First-principles data

compound	symmetry	system	theory	remark	result
TiNbMoAl5	P4/mmm	-	PET-OMat-S (machine-learned potential)	-	average volume per atom 16 Å³ per atom
Zr₆C₂B	P-31m	-	optB88-vdW	-	density of states within about 0.2 eV of the Fermi energy 0.812 states/eV per atom
Sr₃Ag₂Mg₂P₄	P-3m1	-	DFT-HSE06	-	calculated E_g^dir 1.313 eV
ScPtPdZn	I-4m2	-	DFT-r2SCAN	without LO-TO splitting	highest phonon wavenumber at q = 0 (without LO–TO splitting) 260 cm-1
CaYPt₄Zn₂	P-6m2	-	PET-OMat-S (machine-learned potential)	-	average volume per atom 19 Å³ per atom
nickel carbodiimide	P-6m2	at 4 GPa	DFT-PBEsol	-	net spin moment 0.0 Bohr magnetons per atom
B₂Sc₃N₅	R3m	-	DFT-r2SCAN	-	ΔE_f -0.9 eV atom⁻¹
ScInY₂N₄	C2/m	-	B3PW91	-	calculated band gap 2.3 eV
GeSiO₄	I4₁md	ε_[110] = -1%, uniaxial	PET-OMat-S+D3(BJ) (machine-learned potential)	-	average volume per atom 9 Å³ per atom
Li₂Tl₂STe₃	C2	(001) biaxial strain, ε = +0.5%	MACE-MPA-0 (machine-learned potential)	-	strain energy per atom 0.163 meV atom⁻¹; mean in-plane stress σ_∥ (positive = tensile) 0.166 GPa
rhombohedral LaCuO₃	-	ε_[0001] = -1.2%, uniaxial	mBEEF	-	calculated band gap 0.0 eV
Cu₂SnGeP₄	I-4	-	SOGGA11	-	density of states within about 0.2 eV of the Fermi energy 0.502 states/eV per atom
SrCr₂C₂	I4/mmm	-	vdW-DF-cx	-	average volume per atom 14 Å³ per atom
CaLaCd₂Si₂	Imm2	-	rVV10	-	calculated band gap 0.0 eV
Cs₄TlBr₅	I4	(001) biaxial strain, ε = -0.5%	DFT-r2SCAN	-	unit-cell edge length a 11.28 Å; lattice parameter c 7.264 Å; mass density 4.077 g cm⁻³; mean nearest-neighbour (NN) spacing 3.421 Å; shortest Cs nearest-neighbour distance 3.567 Å; maximum distance from Cs to its first-shell neighbors 3.698 Å
Zn3Se2Te	P3m1	-	optPBE-vdW	-	ΔE_f -0.6 eV atom⁻¹